Computed values

compound, case, method, remark, combined contribution of all lanthanum atoms to the net spin magnetisation [electrons], combined contribution of all oxygen atoms to the net spin magnetisation [electrons]
A-type La2O3, "O_i center, q = +1, S = 1/2, approximately C_i symmetry", DFT-HSE06, this charge is never the stable one, 0.01, 0.99